Calculated properties

According to r²SCAN, La4RhCu3 in Pmm2 has a dNN(Cu–Cu) of 2.65 Å, a NN La–Rh separation of 2.79 Å, a NN Rh–Cu separation of 2.82 Å and a NN La–Cu separation of 2.98 Å.
According to r2SCAN+U, Sr2FeTaO6 in Fm-3m has a NN Ta–O separation of 1.97 Å, a NN Fe–O separation of 2.01 Å and a NN Sr–O separation of 2.81 Å.